| crystal | symmetry | system | functional | remark | result |
|---|---|---|---|---|---|
| Ti4NiRh | P4/mmm | - | PBEsol | doubtful: the average over energy may be far from the value at the Fermi level itself, and can even change the other way | density of states within about 0.2 eV of the Fermi level 0.678 states/eV per atom |
| rhombohedral VSnNbS₆ | R3, #146 | - | rev-vdW-DF2 | - | density of states within about 0.2 eV of the Fermi level 0.532 states/eV per atom; spin polarisation near the Fermi level 55.38 %; largest spin moment on one atom 0.750 μB |
| hexagonal BaPt₃Cu₂ | P6/mmm, #191 | +1.2% uniaxial strain along [0001] | PBEsol | - | density of states within about 0.2 eV of the Fermi level 0.491 states/eV per atom; energy relative to the unstrained cell 0.976 meV/atom; uniaxial stress, positive in tension 2.245 GPa |
| hexagonal CoNiAs | P6̄2m, #189 | - | LDA | - | density of states within about 0.2 eV of the Fermi level 0.767 states/eV per atom |
| orthorhombic FePt₂Mn | Pmmm, #47 | - | HSE06 | not the ground state; doubtful: it relaxed to a cell whose proportions differ from the given one's by over 8% | density of states within about 0.2 eV of the Fermi level 0.317 states/eV per atom; spin polarisation near the Fermi level -43.33 %; largest spin moment on one atom 4.331 μB |
| hexagonal ordered Cd₂PdGa₀.₅Al₀.₅ | P6̄m2, #187 | +2.4% biaxial strain in the (0001) plane | HSE06 | - | density of states within about 0.2 eV of the Fermi level 0.204 states/eV per atom |
| TiCo2Si6 | P-3m1 | - | PBEsol | - | density of states within about 0.2 eV of the Fermi level 0.354 states/eV per atom |
| B2 MoW | Pm-3m | - | PBEsol | - | density of states within about 0.2 eV of the Fermi level 0.518 states/eV per atom; mean Fermi velocity 6.427 10⁵ m/s |
| tetragonal Ba₂Pt₂Pd₂Sb₃ | I4̄m2, #119 | - | HSE06 | - | density of states within about 0.2 eV of the Fermi level 0.304 states/eV per atom |
| orthorhombic Mg₃TaSe₄ | Cmmm, #65 | - | PBEsol | - | density of states within about 0.2 eV of the Fermi level 0.489 states/eV per atom |
| WRu3 | Imm2 | - | PBEsol | - | density of states within about 0.2 eV of the Fermi level 0.802 states/eV per atom; mean Fermi velocity 4.884 10⁵ m/s |
| Sc4PdNi3 | R-3m | -3% biaxial strain in the (0001) plane, other dimensions held | r2SCAN | - | density of states within about 0.2 eV of the Fermi level 0.625 states/eV per atom; energy relative to the unstrained cell 27.29 meV/atom; mean in-plane stress, positive in tension -9.326 GPa |